Computed values

- Pd2Fe [P-3m1]: PBE mean density of states in a window of roughly ±0.2 eV centred on EF 0.787 states/eV per atom, Fermi-surface average of vF 4.292 10⁵ m/s, degree of spin polarisation around EF -63.68 %, maximum atom-resolved spin moment 3.104 Bohr magnetons